Calculated properties

[HSEsol] VCa₂O₄ (010) surface (Pbam, orthorhombic), 9.2 Å thin film: theoretical band gap = 3.28 eV
[HSE06] Cu8Sn (I4/mmm), (001) surface, 5.6 Å film: theoretical band gap = 0.00 eV
[HSE06] MoScO₂ (10-10) surface (R-3m, rhombohedral), 3.5 Å thin film: theoretical band gap = 0.00 eV
[GGA-PBEsol] Ca2BiAsO6 (Cmc21): theoretical band gap = 3.19 eV
[GGA-PBEsol] GaCoRuZr (110) surface (F-43m, cubic), 10.8 Å thin film: theoretical band gap = 0.00 eV
[HSE06] Ir₂SrO₆ (P-31m, trigonal): theoretical band gap = 0.00 eV
[WC] ordered FeSi₀.₇₅Ge₁.₂₅ (C2, monoclinic) (remark: doubtful: the gap is so narrow that the bands may be crossed or inverted): theoretical band gap = 0.02 eV
[r²SCAN] fluorite-type BaF₂: theoretical band gap = 7.41 eV [measured: band gap 10.6 eV]
[GGA-PBEsol] C40 CrSi2 (P6222), (0001) surface, 12.6 Å film: theoretical band gap = 0.00 eV [measured: bulk CrSi2 (P6222): band gap 0.3 eV (approximate)]
[HSEsol+SOC] BeSr₂P₂ (100) surface (Cmc2₁, orthorhombic), 5.9 Å thin film: theoretical band gap = 1.52 eV
[GGA-PBEsol] ZnAu₄LaMg₂ (11-20) surface (R-3m, rhombohedral), 11.3 Å thin film: theoretical band gap = 0.00 eV
[GGA-PBEsol] Cr₈W (110) surface (I4/mmm, tetragonal), 6.1 Å thin film: theoretical band gap = 0.00 eV
[HSE06] Sn₄FeMn (100) surface (I422, tetragonal), 12.9 Å thin film: theoretical band gap = 0.00 eV
[HSE12] RhMo₂V₃ (110) surface (P4/mmm, tetragonal), 6.4 Å thin film: theoretical band gap = 0.00 eV
[LDA] CsH2N (P21/m): theoretical band gap = 1.65 eV
[HISS] InPt₅, (010) thin film, ~8 Å thick ({110} of the parent cubic lattice), outermost Pt replaced by Pd: theoretical band gap = 0.00 eV
[HSE06] FeNi, (110) thin film, ~10 Å thick ({110} of the parent cubic lattice), outermost Fe replaced by Mn: theoretical band gap = 0.00 eV
[GW (G0W0 from r²SCAN)] CdZnSeTe (Cc), (010) surface, 4.3 Å film: theoretical band gap = 4.23 eV
[HSE06] orthorhombic SnCd₂O₄: theoretical band gap = 2.08 eV
[PBEsol+DMFT] HfFe₂Si₂ (010) surface (Pbcm, orthorhombic), 3.5 Å thin film: theoretical band gap = 0.00 eV
[HISS] AlInO₃ (R3c, rhombohedral): theoretical band gap = 5.26 eV
[r²SCAN] Hf₂TiS₆ (P-31m, trigonal), 2D sheet, 2 monolayers: theoretical band gap = 1.00 eV
[MVS] Mg₂B (P-3m1, trigonal): theoretical band gap = 0.00 eV
[HSE06] Sc₂SbTe (110) surface (P4/mmm, tetragonal), 11.6 Å thin film: theoretical band gap = 0.00 eV